When MgGe30TcTe32 [Cm] is calculated with r2SCAN+rVV10, the B_0 is 40 GPa.

When Sc3Ti3BTe2 [P-62m] is calculated with DFT (r2SCAN), the B_0 is 96 GPa.

When Th2CuAl2Si3 [P3m1] is calculated with DFT (r2SCAN), the B_0 is 105 GPa.

We ran DFT (r2SCAN) on ZrTi2C3 [P-3m1] and found that its B_0 is 247 GPa.

We ran r2SCAN+rVV10 on CaBe2As2 [P-3m1] and found that its B_0 is 77 GPa.

When AgMg3Pd(PO4)3 [C2/c] is calculated with r2SCAN+rVV10, the B_0 is 132 GPa.

We ran r2SCAN+rVV10 on V2O5·3H2O [P1] and found that its B_0 is 42 GPa.

When cubic CsSnCl3 [Pm-3m] is calculated with DFT (r2SCAN), the B_0 is 26 GPa.

When Co2Si3P [Pn-3m] is calculated with DFT (r2SCAN), the B_0 is 175 GPa.

When CsC6O3NH4 [P21/c] is calculated with DFT (r2SCAN), the B_0 is 13 GPa.

When CsK2Mg3F9 [Cmcm] is calculated with r2SCAN+rVV10, the B_0 is 66 GPa.

We ran DFT (r2SCAN) on Mg6V11TcO36 [Cm] and found that its B_0 is 75 GPa.

When KNb12C8Se8 [P63/mmc] is calculated with DFT (r2SCAN), the B_0 is 61 GPa.

When Pd3Au [P63/mmc] is calculated with DFT (r2SCAN), the B_0 is 175 GPa.

We ran DFT (r2SCAN) on Zr2Cu3 [I4/mmm] and found that its B_0 is 132 GPa.

When Cs2AgSbTe4 [Fddd] is calculated with r2SCAN+rVV10, the B_0 is 12 GPa.